(10-10)-oriented InPtSr surface (P-62m), t_film = 6.6 Å
functional: HSE
remark: doubtful
density of states within about 0.2 eV of the Fermi level: 0.356 states/eV per atom

(100)-oriented Nb3Si2 surface (P4/mbm), t_film = 6.7 Å
functional: HSE
density of states within about 0.2 eV of the Fermi level: 0.785 states/eV per atom

InAgAu, thin (001)-oriented layer, thickness of about 9 Å, with substitution of the outermost Au by Cu
functional: mBEEF
remark: doubtful
density of states within about 0.2 eV of the Fermi level: 0.307 states/eV per atom

ScHfRhCo (F-43m), (110) surface, 6.7 Å film
functional: HSE
remark: doubtful
density of states within about 0.2 eV of the Fermi level: 0.469 states/eV per atom

PdAl (P213)
functional: HSE
remark: doubtful
density of states within about 0.2 eV of the Fermi level: 0.209 states/eV per atom

Co2BaSi2, thin (101)-oriented layer, ~11 Å thick, indexed on the ordered crystal's axes, outermost Si replaced by Pb
functional: GGA-PBEsol
density of states within about 0.2 eV of the Fermi level: 0.681 states/eV per atom

(10-10)-oriented Sn2Cu3Ni6Sb surface (P-3m1), t_film = 7.2 Å
functional: GGA-PBEsol
remark: doubtful
density of states within about 0.2 eV of the Fermi level: 0.714 states/eV per atom

(10-10)-oriented AlIn2As3 surface (P-3m1), t_film = 13.6 Å
functional: r²SCAN
density of states within about 0.2 eV of the Fermi level: 0.262 states/eV per atom

(11-20)-oriented Zr2BTe surface (P6_3/mmc), t_film = 5.4 Å
functional: HSE
density of states within about 0.2 eV of the Fermi level: 0.323 states/eV per atom

(110)-oriented AgAuMn surface (I4mm), t_film = 11.8 Å
functional: GGA-PBEsol
remark: doubtful
density of states within about 0.2 eV of the Fermi level: 0.448 states/eV per atom

Mo2WNb2S10 (Cm), atomically thin sheet, 2L
functional: r2SCAN+D3(BJ)
density of states within about 0.2 eV of the Fermi level: 0.327 states/eV per atom

(11-20)-oriented IrSr6Ba8 surface (R-3), t_film = 11.4 Å
functional: mBEEF
density of states within about 0.2 eV of the Fermi level: 1.210 states/eV per atom